Calculated properties

Compound	Space group	Method	V/N [A^3/atom]
trigonal TiYN	No. 147	r²SCAN	17